Simulation summary

With r2SCAN+rVV10, we obtain for C22H28Br2N4O2PtS2 (P-1) a hole mass parallel to the c-axis of 2.7 m_0. Calculations on In2NiRh (P4/mmm) with r2SCAN yield a formation energy of -0.29 eV/atom. With r2SCAN, we obtain for Ba2InMg6Zn (R-3m) an electronic DOS at the Fermi energy of 0.46 per eV per atom. With r2SCAN+rVV10, we obtain for Mo2SSe2Te (P3m1) a plasma frequency ωp of 0.55 eV, a root-mean-square Fermi velocity of 1.91 ×10⁵ m/s, a λ × ρ0 of 332 ×10⁻¹⁶ Ω m², a minimum plasma frequency of 0.00 eV, a maximum Drude plasma frequency of 0.68 eV and a resistivity scaling figure of merit ρλ for the best axis of 221 ×10⁻¹⁶ Ω m². With r2SCAN, we obtain for Bi2O6Sc (P321) a number of electrons in occupied 2p states per O atom of 4.9 and an occupied O 2p band centre relative to EF of -3.01 eV. With r2SCAN+rVV10, we obtain for Hf2SbSe2 (R-3m) an absorption cross section per particle volume (C_abs/V) for a small sphere immersed in water, 400 to 700 nm of 13 μm²/μm³ and an absorption cross section per particle volume (C_abs/V) for a small sphere immersed in water, 700 to 1350 nm of 8.8 μm²/μm³. Calculations on Ca3Na2O9Ta2 (R32) with r2SCAN yield an in-plane (ab) hole effective mass of 6.1 m_0 and a hole mass parallel to the c-axis of 2.4 m_0. Calculations on Br2K2N4O8Pt (P2_1/c) with r2SCAN yield a dNN(N–O) of 1.22 Å, a dNN(Pt–N) of 2.10 Å, a dNN(Pt–Br) of 2.48 Å and a dNN(K–O) of 2.78 Å. With r2SCAN+rVV10, we obtain for AsOSe2Y (P4/nmm) a density ρ of 5.51 g/cm^3. With r2SCAN, we obtain for Y2Co3Ru (R-3m) an electronic DOS at the Fermi energy of 0.51 per eV per atom. With r2SCAN, we obtain for Cu2GaY (P6_3/mmc) a plasma frequency ωp of 5.02 eV, a root-mean-square Fermi velocity of 5.30 ×10⁵ m/s, a λ × ρ0 of 11.9 ×10⁻¹⁶ Ω m², a minimum plasma frequency of 3.57 eV, a maximum Drude plasma frequency of 5.60 eV and a resistivity scaling figure of merit ρλ for the best axis of 10.4 ×10⁻¹⁶ Ω m². With r2SCAN+U, we obtain for CuMgPdO4 (Imma) a number of electrons in occupied 3d states per Cu atom of 9.2, a centre of gravity of the occupied Cu 3d states with respect to the top of the valence band of -3.30 eV, a number of electrons in occupied 4d states per Pd atom of 7.8, a centre of gravity of the occupied Pd 4d states with respect to the top of the valence band of -4.10 eV, a number of electrons in occupied 2p states per O atom of 5.1 and a centre of gravity of the occupied O 2p states with respect to the top of the valence band of -3.39 eV.